Calculated properties

Crystal & Space group & Theory & Remark & Enthalpy of formation [eV atom⁻¹] \\
\hline
tetragonal CuZnO2 & P4/nmm & PBE & doubtful: it includes the strain energy of another functional's geometry & -0.71 \\